Within ωB97M-V/SMD//B3LYP-D4, the second transition state in the aqueous cleavage of the Zr-O bond of Zr(OH)3-OSi(OH)3 (a cluster model of a silicate of Zr) by HCl (3 further explicit waters, etchant at 1 mol/L, its parts already together, a path on which the metal first binds the new group; at this point: H transfer) is found to have a WBI of the Zr–O bond to the leaving group of 0.38, an IAO charge on the central Zr atom of 1.64 e and an IAO charge on the leaving O of -0.94 e.
Within ωB97M-V/SMD//B3LYP-D4, the transition state in the aqueous cleavage of the Zr-O bond of Zr(OH)2F-OZr(OH)3 (a cluster model of ZrO2) by water (3 further explicit waters, in pure water, hydrolysis; at this point: Zr-O breaks) is found to have a WBI of the Zr–O bond to the leaving group of 0.05, an IAO charge on the central Zr atom of 1.86 e and an IAO charge on the leaving O of -0.84 e.